DFT results

Within DFT (r2SCAN), orthorhombic Al2B3N5 (Imm2) (+2% biaxial (001) strain at constant perpendicular cell length) is found to have a strain energy Es of 11.62 meV per atom and a mean biaxial stress (tension positive) of 12.41 GPa.